Simulation summary

Formula; Case; Functional; Remark; Log10 of the rate constant of the reaction from the adsorbed state in s⁻¹ (250 °C)
amorphous SiO2 with 4.1 OH per nm²; "reaction BuCCH → C6H9* + H* (by C-H scission, opening one of the surface's Si-O bonds; BuCCH = 1-hexyne), 1.45 nm² cell, gas at 10 Pa"; transition-state theory on ωB97M-V//r²SCAN+rVV10; "r2SCAN+rVV10 missed its lab check on sticking probabilities; a higher saddle may lie on the way; one patch of a glass that a learned potential made; the slab has a lower form; with estimated vibrations"; -10.2